First-principles data

Calculations on a (01-12)-oriented surface of BiCs<sub>2</sub>ITe<sub>2</sub> in No. 164 with r2SCAN+rVV10 yield a surface energy σ of 0.19 J/m2.
With DFT (r2SCAN), we obtain for a (210)-oriented surface of CdMg<sub>23</sub>Sr<sub>6</sub> in No. 225 (remark: perhaps lowered by a distortion) a surface energy σ of 0.69 J/m2.
Calculations on a (10-12)-oriented surface of CTa in No. 194 with DFT (r2SCAN) yield a surface energy σ of 3.10 J/m2. In the lab, CTa (phase not stated) shows a mean surface energy of 1.29 J/m² (1373 K).
With DFT (r2SCAN), we obtain for a (010)-oriented surface of OTa<sub>6</sub> in No. 12 a surface energy σ of 2.32 J/m2.
Calculations on a (010)-oriented surface of B<sub>4</sub>V in No. 71 with DFT (r2SCAN) yield a surface energy σ of 2.75 J/m2.
With DFT (r2SCAN), we obtain for a (110)-oriented surface of Ge<sub>5</sub>Mg<sub>2</sub>N<sub>8</sub> in No. 11 a surface energy σ of 1.65 J/m2.
With DFT (r2SCAN), we obtain for the (10-10) surface of Th2Pa2O9 in P-3m1 a surface energy σ of 1.14 J/m2.
With DFT (r2SCAN), we obtain for a (100)-oriented surface of La<sub>10</sub>PbS<sub>16</sub> in No. 81 a surface energy σ of 0.68 J/m2.
With DFT-PBEsol, we obtain for a (02-27)-oriented surface of Ba<sub>3</sub>O<sub>9</sub>Y<sub>4</sub> in No. 146 a surface energy σ of 0.96 J/m2.
With DFT (r2SCAN), we obtain for a (110)-oriented surface of Ir<sub>8</sub>LiNb in No. 8 a surface energy σ of 2.44 J/m2.
Calculations on the (001) surface of Cs2HfO3 in Cmce with DFT (r2SCAN) yield a surface energy σ of 0.26 J/m2.
With DFT (r2SCAN), we obtain for a (011)-oriented surface of LiO<sub>3</sub>V in No. 14 a surface energy σ of 0.37 J/m2.
With DFT (r2SCAN), we obtain for the (0001) surface of LiMgTi2TaC2O3 in P63mc a surface energy σ of 0.98 J/m2.
Calculations on a (001)-oriented surface of As<sub>2</sub>BiCs<sub>5</sub>Si in No. 11 with DFT (r2SCAN) (remark: perhaps lowered by a distortion) yield a surface energy σ of 0.15 J/m2.
With DFT (r2SCAN), we obtain for the (100) surface of Hf8O15 in P1 a surface energy σ of 1.26 J/m2.
With r2SCAN+rVV10, we obtain for a (201)-oriented surface of AgTe<sub>2</sub> in No. 205 a surface energy σ of 0.43 J/m2.
With r2SCAN+rVV10, we obtain for a (100)-oriented surface of sulvanite Cu<sub>3</sub>S<sub>4</sub>V in No. 215 a surface energy σ of 0.71 J/m2.
With DFT (r2SCAN), we obtain for the (101) surface of Ca2SmTaO6 in P21 a surface energy σ of 1.28 J/m2.
With r2SCAN+rVV10, we obtain for a (100)-oriented surface of B<sub>4</sub>O<sub>12</sub>Si<sub>3</sub> in No. 5 (remark: perhaps lowered by a distortion) a surface energy σ of 0.93 J/m2.
With DFT (r2SCAN), we obtain for a (211)-oriented surface of O<sub>4</sub>Tl<sub>3</sub>V in No. 217 (remark: perhaps lowered by a distortion) a surface energy σ of 0.14 J/m2.
With r2SCAN+U, we obtain for a (110)-oriented surface of Mg<sub>3</sub>NiO<sub>4</sub> in No. 123 a surface energy σ of 1.11 J/m2.
Calculations on a (3-1-21)-oriented surface of Se<sub>3</sub>Te<sub>3</sub> in No. 146 with r2SCAN+rVV10 yield a surface energy σ of 0.29 J/m2.
Calculations on a (001)-oriented surface of KLa<sub>3</sub>SrTe<sub>10</sub> in No. 107 with r2SCAN+rVV10 yield a surface energy σ of 0.33 J/m2.
With DFT (r2SCAN), we obtain for a (20-21)-oriented surface of Cu<sub>3</sub>Ga in No. 194 a surface energy σ of 1.42 J/m2.